SnSr2Se4 [Ama2], Se-site Bi (Bi_Se) (4-fold site), site fraction 1/16
functional: PBEsol
energy of substitution: 2.6 eV

ZnCdMg2Te4 (11-20) [R3m], film thickness 9.0 Å
functional: HISS
CBM depth below vacuum: 3.2 eV

Au5Y4La, (110) film, ~10 Å thick, outermost Au replaced by Ni
functional: HSE06
calculated Eg: 0.0 eV

Zn3BeTeS3 [R3m]
functional: PBEsol
polycrystalline longitudinal sound velocity: 5.145 km s⁻¹
transverse elastic wave velocity in the polycrystal: 2.792 km s⁻¹
Debye temperature from elastic constants: 342.5 K

In6AuCuLa2 [Amm2]
functional: HSE06
density of electronic states g(E) within roughly 0.4 eV on either side of the Fermi level: 0.277 states/eV per atom
G_Hill: 31.00 GPa
Young's modulus E in the Hill approximation: 80.87 GPa
Γ-point frequency of the computational cell's topmost phonon branch: 218.5 cm⁻¹
VRH Poisson's ratio: 0.304
polycrystalline longitudinal sound velocity: 3.660 km s⁻¹

InCu3 [C2/m]
functional: r²SCAN
length of lattice vector a: 5.419 Å
lattice parameter b: 5.417 Å
c: 8.000 Å

LaPt3Sn [P4mm], neutral La vacancy, 30-atom cell
functional: r2SCAN+SOC
density of electronic states g(E) within roughly 0.4 eV on either side of the Fermi level: 0.400 states/eV per atom

TiZrHfCo6Si6 [Fmm2]
functional: HSE06
calculated Eg: 0.0 eV

Mn4MoTi [F-43m]
functional: r²SCAN
length of lattice vector a: 6.647 Å

MnC2O6 [R-3], sheet, 4-layer
functional: rVV10
CBM depth below vacuum: 6.2 eV

Bi2Sn2Cu3Au (11-20) [P3m1], film thickness 6.4 Å
functional: PET-OMat-S (machine-learned potential)
surface energy σ: 0.6 J m-2

La3MnAlS7 [P63], Lu substituting for La, 1 in 6
functional: r2SCAN+rVV10
remark: not the ground state; doubtful: it includes the strain energy of another functional's geometry
energy of substitution: 0.9 eV